Simulation summary

- CsLiNpO$_{3}$ in No. 63: r2SCAN+U E$_{form}$ -2.7 eV/atom
- Cs$_{3}$RbCo$_{2}$Br$_{8}$ in No. 164: r2SCAN+U+rVV10 E$_{form}$ -1.4 eV/atom
- LiAc$_{2}$PdO$_{6}$ in No. 14: r2SCAN meta-GGA E$_{form}$ -2.4 eV/atom
- SrPd3Sb2 in C2/m: r2SCAN meta-GGA E$_{form}$ -0.8 eV/atom
- Mg$_{3}$PdIn$_{2}$ in No. 65: r2SCAN meta-GGA E$_{form}$ -0.3 eV/atom
- C$_{10}$H$_{4}$O$_{2}$S$_{2}$ in No. 14: r2SCAN+rVV10 E$_{form}$ -0.1 eV/atom
- CeBr$_{2}$ in No. 160: r2SCAN+rVV10 E$_{form}$ -2.0 eV/atom
- MgTe in No. 63: r2SCAN+rVV10 E$_{form}$ -0.9 eV/atom; vs observed: MgTe (phase not stated): formation enthalpy = -50 kcal/mol (298 K)
- NiVO$_{4}$ in No. 74: r2SCAN+U E$_{form}$ -1.7 eV/atom
- CsRbYb$_{2}$Bi$_{2}$ in No. 99: r2SCAN+rVV10 E$_{form}$ -0.8 eV/atom
- Li$_{2}$CeMoO$_{4}$ in No. 119: r2SCAN+U E$_{form}$ -2.5 eV/atom
- AgSe$_{6}$I$_{2}$ in No. 2: r2SCAN+rVV10 E$_{form}$ 0.0 eV/atom